Calculated properties

film of P4_2/mnm IrO2(100) on R-3c Ga2O3(10-11) by r²SCAN+rVV10 => shortest distance across 1.84 Å, interface dipole -0.126 eV